r²SCAN run on CsSbTe2 [R3m] (remark: doubtful) finished: hole mass (harmonic mean over directions) = 1.424 m_e
r²SCAN-L run on cadmium titanium carbide CdTi2C [R-3m] finished: density of states within about 0.4 eV of the Fermi level = 0.537 states/eV per atom
PET-OMat-S+D3(BJ) (machine-learned potential) run on SiP, free-standing 2D crystal, bilayer, 180° twist, P above a hollow site finished: binding energy of the two layers = 0.395 J/m²
HSE06 run on CuBSeS [P-4], superlattice with a 2 + 2 repeat finished: volume = 15.5 Å³ per atom
PBEsol run on CaPbCu4O6 [P21/m], 2 + 2 superlattice finished: volume = 13.0 Å³ per atom
PBEsol+U+SOC run on NdSF [P4/nmm] finished: largest spin moment on one atom = 2.808 μB, largest orbital moment on one atom, in size = 2.249 μB
SevenNet-0 (machine-learned potential) run on sodium copper manganese telluride NaCuMnTe2 [P3m1] finished: bulk modulus = 26 GPa
r²SCAN run on CoRhPt4 intermetallic [Cmmm], superlattice with a 1 + 1 repeat finished: density of states within about 0.4 eV of the Fermi level = 0.975 states/eV per atom, spin polarisation near the Fermi level = -19.04 %, largest spin moment on one atom = 2.301 μB